First-principles data

At the HSE level, a pair made of a Mg-for-Hf substitution and a vacancy on the O sublattice in ferroelectric orthorhombic HfO2 (charge -1, spin 1/2, on the O site with 3 Hf at a mean 2.10 Å, about C1 symmetry, nucleus: Mg with 6 O at 2.10 to 2.47 Å, part of the defect, 3.95 Å from the atom with the most spin) (remark: the electron may be partly the host's own; the isotropic part lacks core polarization) shows an isotropic HFCC of magnesium-25 of -13.1 MHz and a b(²⁵Mg) = (A∥ − a)/2 of -0.91 MHz.